First-principles data

| crystal | space group | case | method | remark | result |
|---|---|---|---|---|---|
| Cl4Cs2Yb | I4/mmm, No. 139 | pressurized to 4.5 GPa | r²SCAN | - | lowest zone-center optical phonon frequency (negative if imaginary) 47.29 cm⁻¹ |
| Ge4MgSSe4 | R3m, No. 160 | - | GGA-PBEsol | - | density ρ 5.242 g/cm³; average nearest-neighbor distance ⟨d_NN⟩ 2.687 Å; cell parameter a 3.900 Å; unit-cell parameter c 47.82 Å; average distance from the Mg site to its 3 nearest neighbors 2.569 Å |
| K2PtSb2 | Cmcm, No. 63 | - | MACE-MPA-0+D3(BJ) (machine-learned potential) | without LO-TO splitting | highest phonon wavenumber at q = 0 (without LO–TO splitting) 199 cm⁻¹ |
| MoNb2Ru | Fm-3m, No. 225 | - | vdW-DF-C09 | without LO-TO splitting | highest phonon wavenumber at q = 0 (without LO–TO splitting) 226 cm⁻¹ |